We ran LDA on Ba-doped polar orthorhombic ZrO₂ (Pca2₁) with Ba on 6.25% of cation sites and charge-compensating vacancies on 3.12% of O sites (film constrained in plane to the (111) net of the polar phase, biaxially strained by 0%, own lowest-energy orientation, alloy modeled by one Zr₃₀Ba₂O₆₂ SQS) (remark: not checked against measurements) and found that its energy relative to the polar Pca21 film is 0.0 meV per formula unit.
We ran GGA-PBEsol on HfO₂:Ce (12.5 cat%) in the monoclinic P21/c phase (film constrained in plane to the (111) net of the polar phase, biaxially strained by +2%, own lowest-energy orientation, alloy modeled by one Hf₂₈Ce₄O₆₄ SQS) (remark: not checked against measurements) and found that its energy relative to the polar Pca21 film is -0.2 meV per formula unit.
We ran GGA-PBEsol on orthorhombic antipolar ZrO₂ (space group No. 61, Pbca) containing lanthanum on 6.25% and niobium on 6.25% of its cation sites (film constrained in plane to the (001) net of the polar phase, biaxially strained by -2%, own lowest-energy orientation, alloy modeled by one Zr₂₈La₂Nb₂O₆₄ SQS) (remark: not checked against measurements) and found that its energy relative to the polar Pca21 film is -35.9 meV per formula unit.
When the tetragonal polymorph of Hf₀.₅Zr₀.₅O₂ (P42/nmc) with 6.25% of its cation sites taken by Al and 6.25% by Ta (film constrained in plane to the (001) net of the polar phase, biaxially strained by 0%, own lowest-energy orientation, alloy modeled by one Hf₁₄Zr₁₄Al₂Ta₂O₆₄ SQS) is calculated with HSE06 on r²SCAN+rVV10 geometries (remark: the same calculation in r2SCAN+rVV10 missed its lab check; the tetragonal cell is distorted, and is tetragonal only on average), the energy relative to the polar Pca21 film is 15.8 meV per formula unit.
We ran r²SCAN on Ti:ZrO₂ in the antipolar Pbca phase, 12.5 cation% Ti (film constrained in plane to the (111) net of the polar phase, biaxially strained by -2%, own lowest-energy orientation, alloy modeled by one Zr₂₈Ti₄O₆₄ SQS) (remark: not checked against measurements) and found that its energy relative to the polar Pca21 film is -11.5 meV per formula unit.
When ZrO₂ with the monoclinic P21/c structure, Mg acceptors on 6.25% of the cation sublattice, O-site vacancies (3.12%) providing charge compensation (film constrained in plane to the (001) net of the polar phase, biaxially strained by +2%, own lowest-energy orientation, alloy modeled by one Zr₃₀Mg₂O₆₂ SQS) is calculated with r²SCAN (remark: not checked against measurements), the energy relative to the polar Pca21 film is -82.6 meV per formula unit.
When Sr-doped polar orthorhombic Hf₀.₅Zr₀.₅O₂ (Pca2₁) with Sr on 3.12% of cation sites and charge-compensating vacancies on 1.56% of O sites (film constrained in plane to the (001) net of the polar phase, biaxially strained by -3%, own lowest-energy orientation, alloy modeled by one Zr₁₆Hf₁₅SrO₆₃ SQS) is calculated with r²SCAN+rVV10 (remark: not checked against measurements), the energy relative to the polar Pca21 film is -61.8 meV per formula unit.
When antipolar orthorhombic (Pbca) HfO2 with Y on 6.25% of the cation sites and Ta on 6.25% of the cation sites (clamped to the polar phase's (001) plane at +2% biaxial strain, in its own lowest orientation, one quasi-random Hf28Y2Ta2O64 cell) is calculated with GGA-PBEsol (remark: not checked against measurements), the energy relative to the polar Pca21 film is -21.3 meV per formula unit.
We ran r²SCAN on Nd-doped polar orthorhombic ZrO₂ (Pca2₁) with Nd on 6.25% of cation sites and charge-compensating vacancies on 1.56% of O sites (film constrained in plane to the (001) net of the polar phase, biaxially strained by +2%, own lowest-energy orientation, alloy modeled by one Zr₃₀Nd₂O₆₃ SQS) (remark: not checked against measurements) and found that its energy relative to the polar Pca21 film is -13.6 meV per formula unit.
When monoclinic (P21/c) ZrO2 with Ga on 6.25% of the cation sites and compensating vacancies on 1.56% of the O sites (clamped to the polar phase's (001) plane at +3% biaxial strain, in its own lowest orientation, one quasi-random Zr30Ga2O63 cell) is calculated with LDA (remark: not checked against measurements; the polar phase is strongly distorted), the energy relative to the polar Pca21 film is -92.1 meV per formula unit.
When Be:HfO₂ in the antipolar Pbca phase, 3.12 cation% Be, with compensating V_O on 1.56% of O sites (film constrained in plane to the (111) net of the polar phase, biaxially strained by 0%, own lowest-energy orientation, alloy modeled by one Hf₃₁BeO₆₃ SQS) is calculated with r²SCAN+rVV10 (remark: not checked against measurements), the energy relative to the polar Pca21 film is -11.5 meV per formula unit.
We ran GGA-PBEsol on Gd-doped polar orthorhombic ZrO₂ (Pca2₁) with Gd on 12.5% of cation sites and charge-compensating vacancies on 3.12% of O sites (film constrained in plane to the (111) net of the polar phase, biaxially strained by 0%, own lowest-energy orientation, alloy modeled by one Zr₂₈Gd₄O₆₂ SQS) (remark: not checked against measurements; a more distorted form of the stress-free polar phase is lower) and found that its energy relative to the polar Pca21 film is 0.0 meV per formula unit.